Computed values

According to MACE-MPA-0 (machine-learned potential), ordered Sn0.75Si0.25O2 in #71 (chemically ordered, Imm2) has a ΔE vs. Immm order of -0.001 meV/atom.